r²SCAN+rVV10 run on TiCl₄ on an otherwise clean Al(111) surface, molecular adsorption, coverage 0.91 nm⁻² (remark: some Bader basins are ill defined) finished: q_ads (Bader, net) = -1.38 e
r²SCAN+rVV10 run on W(NtBu)2(NMe2)2 adsorbed on bare Ru(0001), molecular adsorption, coverage 0.63 nm⁻² (remark: partly dissociated, with a bond stretched by over 18%; at best metastable, as a reacted form is lower in r2SCAN+rVV10) finished: q_ads (Bader, net) = -0.57 e, adsorbate-induced work-function shift, Δφ = -1.67 eV
rev-vdW-DF2 run on Ta(NH2)Cp adsorbed on N-terminated ε-TaN(10-11) finished: total net Bader charge summed over the adsorbate atoms = 0.12 e, adsorption-induced work function shift Δφ for a surface area of 1.12 nm² per adsorbate = -0.72 eV, highest harmonic vibrational frequency of the adsorbate = 3392 1/cm
r²SCAN+rVV10 run on atomic Cl adsorbed on fluorinated bixbyite Y2O3(111), with 3.1 bridging F per nm², areal density of adsorbates: 0.52 nm⁻² (remark: a self-trapped state could be lower; the gap nearly closes, so it's sensitive to the cell and method) finished: q_ads (Bader, net) = -0.81 e, vacuum level shift upon adsorption = 0.42 eV, unsigned net spin moment of the adsorbate by Hirshfeld population analysis = 0.00 μB
rev-vdW-DF2 run on CH₃CHNHCH₃ on Ni-terminated δ-Ni₂Si(100), axes b < a < c finished: total net Bader charge summed over the adsorbate atoms = -0.44 e, adsorption-induced work function shift Δφ for a surface area of 1.05 nm² per adsorbate = -0.93 eV, highest harmonic vibrational frequency of the adsorbate = 3344 1/cm
rev-vdW-DF2 run on Ru(acac)2(CO) adsorbed on Al-terminated RuAl(100), acac: acetylacetonate (remark: some starts fell apart, so it may be short-lived) finished: total net Bader charge summed over the adsorbate atoms = -3.65 e, adsorption-induced work function shift Δφ for a surface area of 1.61 nm² per adsorbate = -0.03 eV, highest harmonic vibrational frequency of the adsorbate = 3047 1/cm
rev-vdW-DF2 run on adsorbed O atom on O-precovered Rh(111), precoverage 7.9 × 10¹⁴ cm⁻², lateral cell area: 1.01 nm² finished: total net Bader charge summed over the adsorbate atoms = -0.67 e, ΔWF on adsorption = 0.07 eV, highest harmonic vibrational frequency of the adsorbate = 504 1/cm
rev-vdW-DF2 run on CCO adsorbed on Ni(111) finished: total net Bader charge summed over the adsorbate atoms = -0.48 e, adsorption-induced work function shift Δφ for a surface area of 0.85 nm² per adsorbate = 0.17 eV, highest harmonic vibrational frequency of the adsorbate = 2074 1/cm
rev-vdW-DF2 run on adsorbed SiHCH₃ on Si-terminated Mo₅Si₃(110) (remark: some starts fell apart, so it may be short-lived) finished: total net Bader charge summed over the adsorbate atoms = -0.06 e, adsorption-induced work function shift Δφ for a surface area of 1.01 nm² per adsorbate = -0.57 eV, highest harmonic vibrational frequency of the adsorbate = 3032 1/cm
rev-vdW-DF2 run on cyclo[CH(Si)CHCHCHCH] adsorbate on the Si-terminated (112) facet of tetragonal MoSi₂ finished: total net Bader charge summed over the adsorbate atoms = -0.99 e, adsorption-induced work function shift Δφ for a surface area of 1.24 nm² per adsorbate = -0.53 eV, highest harmonic vibrational frequency of the adsorbate = 3100 1/cm
r²SCAN+rVV10 run on Ta(NMe2)5 adsorbed on amorphous SiO2 with 4.1 Si-CH3 per nm², molecular adsorption, coverage 0.69 nm⁻² (remark: one small patch, and a learned potential made the glass) finished: q_ads (Bader, net) = 0.02 e, vacuum level shift upon adsorption = 0.01 eV
rev-vdW-DF2 run on CH₃CH(CH)CH₃(ads) on NiAl(110) with Al/Ni termination finished: total net Bader charge summed over the adsorbate atoms = -0.88 e, adsorption-induced work function shift Δφ for a surface area of 0.94 nm² per adsorbate = -0.40 eV, highest harmonic vibrational frequency of the adsorbate = 3003 1/cm
r²SCAN+rVV10 run on HfF4 adsorbed on hydroxylated anatase TiO2(001), with 4.7 terminal OH per nm², coverage 0.78 per nm², intact (remark: the real surface's reconstruction is left out) finished: q_ads (Bader, net) = -0.10 e, vacuum level shift upon adsorption = 0.07 eV
r²SCAN+rVV10 run on Ti(NMe2)4 adsorbed on a free monolayer of MoS2, with one top S in 16 missing, molecular adsorption, coverage 0.72 nm⁻² (remark: the gap nearly closes, so it's sensitive to the cell and method) finished: q_ads (Bader, net) = 0.07 e, vacuum level shift upon adsorption = -0.38 eV
r²SCAN+rVV10 run on W(NtBu)2(NMe2)2 adsorbed on bare Ir(111), molecular adsorption, coverage 0.63 nm⁻² finished: q_ads (Bader, net) = 0.22 e, adsorbate-induced work-function shift, Δφ = -1.68 eV
rev-vdW-DF2 run on adsorbed CHOH on Si-terminated NbSi₂(101̄2) (remark: the surface itself rearranges) finished: total net Bader charge summed over the adsorbate atoms = -1.09 e, adsorption-induced work function shift Δφ for a surface area of 1.53 nm² per adsorbate = -0.16 eV, highest harmonic vibrational frequency of the adsorbate = 3154 1/cm
rev-vdW-DF2 run on adsorbed Al(C₂H₅) on Al-terminated Al₃Ti(110) finished: total net Bader charge summed over the adsorbate atoms = -0.06 e, adsorption-induced work function shift Δφ for a surface area of 1.4 nm² per adsorbate = -0.17 eV, highest harmonic vibrational frequency of the adsorbate = 2982 1/cm
rev-vdW-DF2 run on Ir(PF₃)₃(ads) on IrAl(110) with Al/Ir termination finished: total net Bader charge summed over the adsorbate atoms = -0.92 e, adsorption-induced work function shift Δφ for a surface area of 1.79 nm² per adsorbate = 0.16 eV, highest harmonic vibrational frequency of the adsorbate = 857 1/cm
r²SCAN+rVV10 run on EtNH2 adsorbed on fluorinated α-Al2O3(0001), with 15.3 bridging F per nm², molecular adsorption, coverage 0.73 nm⁻² finished: q_ads (Bader, net) = 0.03 e, vacuum level shift upon adsorption = -0.38 eV
r²SCAN+rVV10 run on hexafluoroacetylacetone (enol) adsorbed on hydroxylated monoclinic HfO2(-111), with 2.3 terminal OH and 2.3 bridging OH per nm², molecular adsorption, coverage 0.76 nm⁻² (remark: at best metastable, as a reacted form is lower in r2SCAN+rVV10; a bond of the surface opens) finished: q_ads (Bader, net) = -0.27 e, vacuum level shift upon adsorption = -0.24 eV
rev-vdW-DF2 run on HF adsorbed on Mo(110) precovered with 10.7 F per nm², 1.12 nm² cell (remark: an adsorbed state may be short-lived; the layer has a lower arrangement that the search missed) finished: total net Bader charge summed over the adsorbate atoms = -0.01 e, ΔWF on adsorption = -0.10 eV, highest harmonic vibrational frequency of the adsorbate = 2616 1/cm
r²SCAN+rVV10 run on SiH3(NEt2) adsorbed on TiN(111), with a full layer of NH in the places of the next N, coverage 1.08 per nm², intact (remark: an idealized termination) finished: q_ads (Bader, net) = 0.01 e, adsorbate-induced work-function shift, Δφ = -0.06 eV
rev-vdW-DF2 run on SiI2OCH(CH2N(CH3)2)(CH3) adsorbed on Ni/Si-terminated NiSi(111) finished: total net Bader charge summed over the adsorbate atoms = -0.19 e, adsorption-induced work function shift Δφ for a surface area of 1.54 nm² per adsorbate = -0.81 eV, highest harmonic vibrational frequency of the adsorbate = 3034 1/cm
rev-vdW-DF2 run on adsorbed CH₃NH on the silicon-terminated (210) surface of TiSi (indexed with b < c < a) finished: total net Bader charge summed over the adsorbate atoms = -0.72 e, adsorption-induced work function shift Δφ for a surface area of 0.97 nm² per adsorbate = -0.60 eV, highest harmonic vibrational frequency of the adsorbate = 3339 1/cm